Calculated properties

- tungstenite (tungsten disulfide) [P6$_3$/mmc], B substituting for S: DD-RSH-CAM B–W nearest-neighbour bond length for charge 0 2.08 angstrom, B displacement from the ideal lattice site, charge state 0 0.57 angstrom, B–W nearest-neighbour bond length for charge -1 2.11 angstrom, B displacement from the ideal lattice site, charge state -1 0.54 angstrom
- 2H-tungsten diselenide, interstitial B atom: r2SCAN+rVV10 B–W nearest-neighbour bond length for charge +1 1.99 angstrom, B–W nearest-neighbour bond length for charge -1 2.12 angstrom